Calculated properties

Compound; Symmetry; System; Method; Result
Ga₃Ba₂Si; Fmmm, orthorhombic; neutral Ga_Si defect, periodic cell with 24 atoms; LDA; density of states within about 0.4 eV of the Fermi level 0.560 states/eV per atom
PdLa₃; Cmcm, orthorhombic; neutral Laᵢ defect, 24-atom cell, Pd-rich growth conditions; PBEsol; formation energy 2.20 eV